First-principles data

With HSE06 hybrid DFT, we obtain for the lithium strontium hafnium chloride Li2SrHfCl8 (No. 2) a theoretical lowest direct bandgap of 5.14 eV, a theoretical electronic band gap Eg with SOC included of 4.93 eV and a theoretical SOC-corrected minimum direct gap of 5.10 eV. Calculations on CH3NH3SnBr3 (No. 6) with r2SCAN+rVV10 yield a theoretical lowest direct bandgap of 0.99 eV and a theoretical electronic band gap Eg with SOC included of 0.74 eV. With HSE06 hybrid DFT, we obtain for C12H24MnN6O8 (No. 2) a theoretical lowest direct bandgap of 3.23 eV. Calculations on K2Am3O6 (C2/m) with HSE06 hybrid DFT yield a theoretical lowest direct bandgap of 0.52 eV.